crystal	space group	method	shear modulus [GPa]	Young's modulus [GPa]
Ti2CoNi	P4/mmm	DFT-PBEsol	46	128
HfTa3C4	No. 221	DFT (r2SCAN)	228	551
Ni5ZrO4(BO3)2	Pnma	DFT (r2SCAN)	77	202
Y2Rh3Ga	No. 166	DFT (r2SCAN)	52	139